DFT results

HSE06 predicts that TlSeCN in P4/nmm, #129 has a calculated bandgap of 1.90 eV.
r2SCAN gives Al2NaGe in P4/nmm, #129 a calculated bandgap of 0.00 eV.
PBEsol gives Pd2CuH2 in I4/mmm a calculated bandgap of 0.00 eV.
DD-r²SCANH with spin-orbit coupling gives RbHf2N3 in I4/mmm a calculated bandgap of 2.70 eV.
HSE06 gives Zn3Ge2Te5 in R3m a calculated bandgap of 1.57 eV.
r2SCAN predicts that ThCs4O4 in C2/m, #12 has a calculated bandgap of 1.72 eV.
r2SCAN gives η-Mn3N2 in I4/mmm a calculated bandgap of 0.00 eV.
HSE06 gives Ge2TeI2 in R-3m, #166 a calculated bandgap of 1.68 eV.
HSE06 gives NbKO3 in R3m, #160 a calculated bandgap of 3.94 eV.
PBEsol gives GaGe3Si6 in I-4m2, #119 a calculated bandgap of 0.00 eV.
HSE06 predicts that CsRbK2(O2)2 in P-3m1 has a calculated bandgap of 3.31 eV.
HSE06 predicts that MgLi6Br6Cl2 in Cm, #8 has a calculated bandgap of 5.39 eV.